Simulation summary

1. Li7BiSe2 (I4/mmm): r²SCAN modulus of rigidity (G) 27 GPa, Young's modulus E 64 GPa
2. AgCd3InTeSe4 (Cm, #8), neutral V(Ag): r2SCAN+rVV10 change in net magnetic moment per vacancy 0.00 Bohr magnetons
3. Ag2Pd7F18(100) surface (P2_1/c, #14): r2SCAN+rVV10 surface energy per unit area 0.99 J m-2
4. MgZnS2 (R3m, #160): HSE net magnetization 0.00 μB per atom
5. YbPtInGa (Pnma), (112) surface: r²SCAN (remark: on (112), nearest to Pt) Ea(H2(g) dissociative adsorption, r2SCAN) 0.04 eV
6. Zr3CuN (Cmcm, #63): r²SCAN modulus of rigidity (G) 75 GPa, Young's modulus E 193 GPa
7. V2O5 (P4/n, #85): r²SCAN dimensionless Fröhlich parameter α (electrons) 2.75, electron Fröhlich polaron binding energy E_pol 224.6 meV, large-polaron mass m_pol (electrons) 3.799 mₑ, dimensionless Fröhlich parameter α (holes) 4.39, large-polaron binding energy Ep (holes) 376.5 meV, phonon-renormalized hole mass (Fröhlich polaron) 15.278 mₑ
8. Ni3SnBi(001) surface (Pnma, #62): r²SCAN (remark: on (001), C next to Ni, O to Ni and Sn) DFT-r2SCAN energy of side-by-side CO2 dissociation products 0.19 eV
9. stannite Ag2ZnSnS4: r²SCAN net magnetization 0.00 μB per atom
10. Y2GaSn(012) surface (P2_1/m, #11): r²SCAN surface energy per unit area 1.01 J m-2
11. Sr4SnN4 (P-1, #2): r²SCAN formation energy per atom -0.69 eV per atom
12. HfIr3 (P63/mmc): r2SCAN, from the Fermi surface mean plasma energy ħω_p 4.67 eV